First-principles data

Formula  Space group  Theory  Remark  Result
C7H14Cl2N4O2Zn  P-1, No. 2  r2SCAN+rVV10  -  elastic constant (C24) -0.5 GPa; elastic constant (C25) 3.2 GPa; elastic constant (C26) -0.2 GPa; elastic constant (C34) 2.2 GPa; elastic constant (C35) 2.6 GPa; elastic constant (C36) -1.0 GPa
CaAuSn2  Cmcm  r²SCAN  elastically unstable  elastic constant (C11) 119 GPa; elastic constant (C12) 30.1 GPa; elastic constant (C13) 60.7 GPa; elastic constant (C22) 77.4 GPa; elastic constant (C23) 41.7 GPa; elastic constant (C33) 81.3 GPa